First-principles data

When ScGaAs2 (space group P3m1) is calculated with DFT (r2SCAN), the volume is 25.7 Å^3/atom.